Simulation summary

| crystal | symmetry | method | result |
|---|---|---|---|
| ordered K1.5Na0.5NO3 | P-3m1 | HSE | theoretical VBM–CBM gap 3.0 eV |
| V2Ba5O4S8 | Cmce | r²SCAN | nearest-neighbour bond length d(V–O) 1.67 angstrom; nearest-neighbour S–S distance 2.12 angstrom; nearest-neighbour bond length d(V–S) 2.18 angstrom; nearest-neighbour bond length d(Ba–O) 2.69 angstrom; nearest-neighbour bond length d(Ba–S) 3.13 angstrom |
| PdBaO2 | P4/mmm | r²SCAN | Vzz at the Ba nucleus -10.1 ×10²¹ V/m²; Ba quadrupolar asymmetry parameter ηQ 0.00; unsigned quadrupole coupling constant (QCC) of Ba 57.9 MHz; highest pure quadrupole resonance frequency of barium 28.9 MHz; Vzz at the O nucleus 16.5 ×10²¹ V/m²; O quadrupolar asymmetry parameter ηQ 0.10 |
| CuAuF6 | P21/c | r²SCAN | K0 28 GPa |
| ScPbKCl6 | P-31c | r2SCAN+rVV10 | theoretical Eg (direct) 4.06 eV; theoretical fundamental gap including spin–orbit effects 3.88 eV |
| ThPt2 | I4/mmm | r²SCAN | mean Bader effective charge QB of Th 1.96 e; mean Bader effective charge QB of Pt -0.98 e |
| HfInCuTe3 | P2_1/m | r2SCAN+rVV10 | hole mass 7° off [10−1] 0.39 mₑ; hole effective mass along [010] 0.55 mₑ; hole mass 21° off [101] 0.77 mₑ |
| NpU2Tl3S6 | C2/m | r2SCAN+rVV10 | electron density-of-states effective mass 2.1 mₑ; effective density of states in the conduction band at 300 K 7.8e+19 per cm³; energy difference from the first conduction band to the next with the same spin 0.08 eV; mh 0.38 mₑ; hole density-of-states effective mass 1.7 mₑ; effective density of states for holes at T = 300 K 5.7e+19 per cm³ |
| C6H6NNaO3S | P2_1/c | r2SCAN+rVV10 shifted to the HSE06 gap | threshold energy for direct absorption of 1 per micrometer 4.40 eV; theoretical excess of the optical onset over the energy gap 0.27 eV; threshold energy for direct absorption of 10 per micrometer 4.47 eV; direct-transition absorption coefficient α(589 nm) 0.00 per μm; maximum theoretical PV efficiency for a 0.5-micrometer-thick absorber (direct absorption only) 0.0 % |
| Ni2LaGe2 | I4/mmm | r²SCAN | density of states at the Fermi level 0.79 per eV per atom |
| lutetium oxide bromide (LuOBr) | P4/nmm | r2SCAN+rVV10 | electron density-of-states effective mass 0.62 mₑ; effective density of states in the conduction band at 300 K 1.2e+19 per cm³; gap to the next-higher conduction band 0.26 eV; mh 1.7 mₑ; hole density-of-states effective mass 1.8 mₑ; effective density of states for holes at T = 300 K 6.1e+19 per cm³ |
| ThLiKS3 | Cmcm | r2SCAN+rVV10 | average volume per atom 25 A^3/atom |